Computed values

crystal & symmetry & case & method & remark & result \\
\hline
(11-20)-oriented CuLaRhZn surface & R3m & 6.4 Å slab & MS-PBEl & - & density of electronic states g(E) within roughly 0.2 eV on either side of the Fermi level 0.497 states/eV per atom \\
AlRu$_{2}$Ta$_{3}$ & P4/mmm & - & vdW-DF-C09 & - & density of electronic states g(E) within roughly 0.2 eV on either side of the Fermi level 0.689 states/eV per atom \\
IrO$_{2}$ & P4$_{2}$/mnm & - & r2SCAN+D3(BJ) & - & density of electronic states g(E) within roughly 0.2 eV on either side of the Fermi level 0.473 states/eV per atom \\
AuCdCs$_{2}$O & P2$_{1}$/m & - & r²SCAN & - & density of electronic states g(E) within roughly 0.2 eV on either side of the Fermi level 0.181 states/eV per atom \\
(101)-oriented AgCa$_{4}$Pd surface & P4/mcc & 9.5 Å slab & HISS & - & density of electronic states g(E) within roughly 0.2 eV on either side of the Fermi level 0.540 states/eV per atom \\
AgPd$_{8}$ & - & film with its surfaces parallel to the (100) planes, ≈8-Å-thick layer, film plane {110} in the underlying cubic frame, outermost Pd exchanged for Au & r²SCAN & - & density of electronic states g(E) within roughly 0.2 eV on either side of the Fermi level 0.921 states/eV per atom \\
Al$_{2}$CoNi$_{2}$Ti & - & film with its surfaces parallel to the (010) planes, around 12 Å in thickness, indices relative to the ordered structure's axes & GGA-PBEsol & - & density of electronic states g(E) within roughly 0.2 eV on either side of the Fermi level 0.499 states/eV per atom \\
BaIn$_{2}$Rh & Cmcm & - & GGA-PBEsol & - & density of electronic states g(E) within roughly 0.2 eV on either side of the Fermi level 0.515 states/eV per atom \\
(100)-oriented BaFeP$_{2}$W surface & I-4m2 & 3.8 Å slab & DFT-LDA & - & density of electronic states g(E) within roughly 0.2 eV on either side of the Fermi level 0.791 states/eV per atom; spin polarisation of the electronic states near the Fermi level -5.14 %; largest local magnetic moment (spin contribution) 1.842 μ_B \\
(10-10)-oriented RhRu$_{4}$ surface & P-3m1 & 9.3 Å slab & WC & - & density of electronic states g(E) within roughly 0.2 eV on either side of the Fermi level 1.320 states/eV per atom \\
Ba5Mg4Ga & P4/mmm & (101) surface, 8.1 Å film & SG4 & doubtful & density of electronic states g(E) within roughly 0.2 eV on either side of the Fermi level 1.176 states/eV per atom \\
Sn3BiTe4 & R-3m & (10-10) surface, 6.6 Å film & HSE & - & density of electronic states g(E) within roughly 0.2 eV on either side of the Fermi level 0.208 states/eV per atom \\
(11-20)-oriented Cu$_{3}$Ir surface & R-3m & 3.9 Å slab & r²SCAN & doubtful & density of electronic states g(E) within roughly 0.2 eV on either side of the Fermi level 0.765 states/eV per atom \\
(110)-oriented AuIr$_{2}$Zn$_{3}$ surface & P4/mmm & 8.7 Å slab & r2SCAN+SOC & - & density of electronic states g(E) within roughly 0.2 eV on either side of the Fermi level 0.524 states/eV per atom \\
(001)-oriented CoGeZr surface & Pnma & 14.3 Å slab & GGA-PBEsol & - & density of electronic states g(E) within roughly 0.2 eV on either side of the Fermi level 0.874 states/eV per atom \\
(001)-oriented AuIn$_{2}$Yb surface & Cmcm & 15.0 Å slab & HSE & doubtful & density of electronic states g(E) within roughly 0.2 eV on either side of the Fermi level 0.406 states/eV per atom \\
AgInSn & P2/m & - & GGA-PBEsol & doubtful & density of electronic states g(E) within roughly 0.2 eV on either side of the Fermi level 0.417 states/eV per atom \\
(001)-oriented Cu$_{2}$NiSn$_{4}$ surface & C2/m & 10.3 Å slab & GGA-PBEsol & - & density of electronic states g(E) within roughly 0.2 eV on either side of the Fermi level 0.402 states/eV per atom \\
(001)-oriented PS$_{4}$Sc$_{5}$ surface & Immm & 9.1 Å slab & HISS & - & density of electronic states g(E) within roughly 0.2 eV on either side of the Fermi level 0.480 states/eV per atom \\
Sc6IrAg5 & Cmmm & (010) surface, 14.3 Å film & HSE & - & density of electronic states g(E) within roughly 0.2 eV on either side of the Fermi level 0.570 states/eV per atom \\
Ag$_{2}$CaIn & P6$_{3}$/mmc & - & SOGGA & - & density of electronic states g(E) within roughly 0.2 eV on either side of the Fermi level 0.428 states/eV per atom \\
AlCuPt & - & film with its surfaces parallel to the (110) planes, ~8 Å thick, outermost Cu replaced by Ni & HSE & doubtful & density of electronic states g(E) within roughly 0.2 eV on either side of the Fermi level 0.478 states/eV per atom \\
Pd$_{2}$Sn$_{3}$ & P6$_{3}$/mmc & - & GGA-PBEsol & - & density of electronic states g(E) within roughly 0.2 eV on either side of the Fermi level 0.331 states/eV per atom; modulus of rigidity (Hill average) 32.93 GPa; E$_{VRH}$ 89.27 GPa; stiffness matrix element C11 139.2 GPa; stiffness matrix element C12 94.13 GPa; stiffness matrix element C13 71.60 GPa \\
(110)-oriented MnMoTa$_{2}$ surface & P4/mmm & 4.4 Å slab & GGA-PBEsol & - & density of electronic states g(E) within roughly 0.2 eV on either side of the Fermi level 1.372 states/eV per atom; spin polarisation of the electronic states near the Fermi level -16.47 %; largest local magnetic moment (spin contribution) 1.244 μ_B \\
(100)-oriented AuCu$_{2}$In$_{4}$ surface & C2/m & 7.1 Å slab & DFT-LDA & - & density of electronic states g(E) within roughly 0.2 eV on either side of the Fermi level 0.336 states/eV per atom \\
(100)-oriented Ca$_{2}$PSb$_{2}$Sc$_{2}$ surface & I4/mmm & 12.1 Å slab & r²SCAN & - & density of electronic states g(E) within roughly 0.2 eV on either side of the Fermi level 0.604 states/eV per atom \\
CaSn4Se6 & - & (100) film, about 9 Å thick (on the ordered crystal's own axes) & rev-vdW-DF2 & - & density of electronic states g(E) within roughly 0.2 eV on either side of the Fermi level 0.423 states/eV per atom \\
(101)-oriented Ni$_{2}$PdSc$_{3}$ surface & P4/mmm & 12.0 Å slab & r²SCAN & - & density of electronic states g(E) within roughly 0.2 eV on either side of the Fermi level 0.699 states/eV per atom \\
(010)-oriented Au$_{2}$CaZn$_{5}$ surface & Immm & 11.1 Å slab & HISS & - & density of electronic states g(E) within roughly 0.2 eV on either side of the Fermi level 0.323 states/eV per atom \\
(100)-oriented BaTe$_{4}$U surface & C2/m & 6.1 Å slab & PBEsol+SOC & - & density of electronic states g(E) within roughly 0.2 eV on either side of the Fermi level 1.075 states/eV per atom; largest local magnetic moment (spin contribution) 1.956 μ_B; largest orbital moment magnitude on any atom 3.013 μ_B \\
(110)-oriented AsNi$_{3}$S surface & Pmc2$_{1}$ & 9.5 Å slab & optB88-vdW & - & density of electronic states g(E) within roughly 0.2 eV on either side of the Fermi level 0.762 states/eV per atom \\
La2RhSn4 & Amm2 & (110) surface, 8.1 Å film & HSE & - & density of electronic states g(E) within roughly 0.2 eV on either side of the Fermi level 0.512 states/eV per atom \\